Simulation summary

Pb3ZrSn2O9 [P4mm, no. 99] by DFT (PBEsol) → electron band mass 0.37 m_0
SiSn [P6_3mc, no. 186], -0.5% biaxial strain parallel to (0001) by GFN1-xTB (tight binding) → lowest ω_opt(Γ) (< 0 if imaginary) 24.51 1/cm
CdHgBr2I2 [P-4m2] by PBE+D3(BJ) → lowest ω_opt(Γ) (< 0 if imaginary) 13.15 1/cm
Au2BiCl [R3m] by PBEsol+D4 (remark: doubtful: it relaxed to a cell whose proportions differ from the given one's by over 8%) → DOS within ~0.2 eV of EF 0.311 states/eV per atom, Fermi velocity averaged over the Fermi surface 5.703 10⁵ m/s
NaIn [C2/m] by DFT (PBE) → unit cell dimension a 11.92 Å, lattice parameter b 10.87 Å, lattice constant c 3.436 Å, calculated density 4.130 g/cm3, avg. NN distance rNN 3.184 Å, β (conventional cell) 95.18 °; vs measured: NaIn (B32, Fd-3m): density = 4.7 g/cm³
K3CuCr2O8 [P-3m1, no. 164] by hybrid DFT (HSE06) → calculated direct band gap 2.178 eV
W3MoSe8 [P-6m2, no. 187] by PBE+D3(BJ) → hole effective mass (harmonic mean over directions) 0.881 m_0
CdZnAsBr [R3m, no. 160] by DFT (PBEsol) → unit cell dimension a 4.390 Å, lattice constant c 20.28 Å, calculated density 4.896 g/cm3, avg. NN distance rNN 2.492 Å
PbCaHf2O6 [Pmm2, no. 25] by DFT (PBEsol) (remark: doubtful) → calculated band gap 3.36 eV
B2 MnNi by DFT (PBEsol) → DOS within ~0.2 eV of EF 0.778 states/eV per atom, Fermi velocity averaged over the Fermi surface 3.341 10⁵ m/s, spin polarisation of the electronic states near the Fermi level -64.96 %, maximum site-projected spin moment 3.333 μ_B
GeBiGaSe4 [I-4m2] by DFT (r2SCAN) → DOS within ~0.2 eV of EF 0.219 states/eV per atom
Mg2GeSiO6 [R3, no. 146], +1% biaxial strain parallel to (0001) by DFT (PBE) → hole effective mass (harmonic mean over directions) 2.398 m_0
Be3CuO4 [Amm2, no. 38] by DFT (PBE) → DOS within ~0.2 eV of EF 0.310 states/eV per atom, spin polarisation of the electronic states near the Fermi level -78.74 %, maximum site-projected spin moment 0.572 μ_B
CdSnSSe [R3m] by optB88-vdW → heat of formation -0.57 eV/atom
MoSSe, sheet by DFT (PBE) (remark: doubtful) → IP 6.00 eV
GeTaVS6, sheet, +3% in-plane uniaxial strain perpendicular to the shortest lattice vector by DFT (PBE) → calculated band gap 0.21 eV